Calculated properties

Q: What does r²SCAN, harmonic give for hexagonal K$_2$Au$_7$Cd$_{12}$ (#174)?
A: The root-mean-square displacement of Au along one axis at 298 K by r2SCAN is 0.140 Å.